{"compound": "amorphous ternary oxide containing indium and gallium in a mole ratio of 1 to 1", "system": "H atom (neighbours In at 1.90 Å (which has 4 O), In at 1.94 Å (4 O); nearest O at 2.52 and 2.60 Å) at an O vacancy holding two H (charge 0; as two H on metals; the missing O was bonded to 3 In and 1 Ga; nearest metals In at 1.9 Å, In at 2.1 Å, Ga at 2.4 Å, In at 2.5 Å and In at 3.9 Å)", "method": "DFT-r2SCAN", "remark": "such values missed their lab check, which had only other elements; a learned potential made the glass", "²H C_Q [MHz]": 0.047, "ηQ": 0.26}
{"compound": "amorphous In-Ga-Zn oxide (In:Ga:Zn = 2:3:1)", "system": "H atom (neighbours Ga at 1.69 Å (which has 4 O), Ga at 1.80 Å (5 O); nearest O at 2.36 and 2.46 Å) at an O vacancy with one H 4.2 Å away (charge -1; as H on metal; the missing O was bonded to 2 In and 2 Ga; the metals nearest to the vacant site are In at 1.6 Å, Zn at 1.8 Å, Ga at 1.9 Å, Ga at 3.1 Å and Ga at 3.6 Å)", "method": "DFT-r2SCAN", "remark": "such values missed their lab check, which had only other elements; a learned potential made the glass; it may ionize in a larger cell; metals trap two of the electrons, and in HSE06 such forms are almost never as stable as charge +1", "²H C_Q [MHz]": 0.083, "ηQ": 0.10}
{"compound": "amorphous ternary oxide containing indium and zinc in a mole ratio of 5 to 1", "system": "H atom (of a hydroxyl; nearest O at 0.983 and 1.77 Å; its O has In at 2.18 Å (which has 6 O), In at 2.19 Å (5 O), In at 2.32 Å (6 O)) at interstitial H (charge +1; as a hydroxyl; nearest metals Zn at 2.3 Å, In at 2.4 Å, In at 2.4 Å, In at 2.6 Å and In at 3.7 Å)", "method": "HSE06 on r2SCAN geometries", "remark": "such values missed their lab check, which had only other elements; a learned potential made the glass", "²H C_Q [MHz]": 0.239, "ηQ": 0.03}
{"compound": "amorphous indium gallium zinc oxide with an atomic ratio of In:Ga:Zn = 3:2:1", "system": "H atom (neighbours Zn at 1.66 Å (which has 3 O), Ga at 1.74 Å (4 O); nearest O at 2.50 and 2.58 Å) at an O vacancy holding one H (charge -1; as H on metal; the missing O was bonded to 1 In, 1 Ga and 1 Zn; nearest metals In at 1.9 Å, Ga at 2.0 Å, Zn at 2.4 Å, In at 2.5 Å and Ga at 3.0 Å)", "method": "LAK on r2SCAN geometries", "remark": "such values missed their lab check, which had only other elements; a learned potential made the glass; it may ionize in a larger cell; metals trap two of the electrons, and in HSE06 such forms are almost never as stable as charge +1; includes a lasting rearrangement of the glass", "²H C_Q [MHz]": 0.052, "ηQ": 0.60}
{"compound": "amorphous ternary oxide containing indium and gallium in a mole ratio of 3 to 1", "system": "H atom (neighbours Ga at 1.69 Å (which has 4 O), In at 2.01 Å (5 O); nearest O at 2.37 and 2.47 Å) at interstitial H (charge -1; as H on metal; nearest metals Ga at 1.7 Å, In at 2.0 Å, Ga at 2.6 Å, In at 3.6 Å and Ga at 3.7 Å)", "method": "LAK on r2SCAN geometries", "remark": "such values missed their lab check, which had only other elements; a learned potential made the glass; usually not the lowest form at this charge", "²H C_Q [MHz]": 0.051, "ηQ": 0.38}
{"compound": "amorphous indium gallium zinc oxide with an atomic ratio of In:Ga:Zn = 3:1:1", "system": "H atom (neighbours Zn at 1.73 Å (which has 4 O), In at 1.88 Å (3 O); nearest O at 2.42 and 2.61 Å) at an O vacancy holding two H (charge 0; as two H on metals; the missing O was bonded to 2 In and 1 Ga; nearest metals In at 1.8 Å, Ga at 2.0 Å, In at 2.9 Å, Zn at 3.1 Å and In at 3.3 Å)", "method": "HSE06 on r2SCAN geometries", "remark": "such values missed their lab check, which had only other elements; a learned potential made the glass; includes a lasting rearrangement of the glass", "²H C_Q [MHz]": 0.053, "ηQ": 0.43}